Simulation summary

β1-Ni3Si, Cd substituting for Ni, substitution level 1/24
functional: r2SCAN-L
remark: doubtful: it includes the strain energy of another functional's geometry
substitution energy: 2.16 eV

Sc3RhAl3Sn2, (10-10) film, thickness ≈ 12 Å, indices referred to the ordered cell
functional: HSE06 hybrid DFT
density of states within about 0.2 eV of the Fermi level: 0.341 states/eV per atom

YNi2Ga (space group R-3m)
functional: MACE-MPA-0 (machine-learned potential)
energy of formation: -0.53 eV per atom

hexagonal CaYS2 (space group P63/mmc), Sr substituting for Ca, substitution level 1/8
functional: DFT (PBEsol)
substitution energy: 0.08 eV